First-principles data

formula & system & method & remark & quadrupole coupling C_Q of ⁶⁷Zn [MHz] \\
\hline
low-density amorphous InGaZnO₄ (5.24 g/cm³) & Zn atom (bonded to 4 O at 1.88 to 2.17 Å), defect-free, melt-quenched sample 5 & r2SCAN with semicore states & such values missed their lab check; a learned potential made the glass & -31.5 \\